First-principles data

Formula; Case; Functional; Remark; Defect charge transition energy (+1/-1) above the valence band edge of orthorhombic Hf₀.₅Zr₀.₅O₂ [eV]
interstitial H near the interface of orthorhombic Hf0.5Zr0.5O2(100) on amorphous SiO2; 1.4 Å into the amorphous SiO2 from interface 2, bonded to 1 O at charge +1, bonded to 1 Hf + 1 Zr at charge -1; TASK; "one site in one model; its depth differs with its charge; the same calculation in HSE06 missed its lab check"; 4.02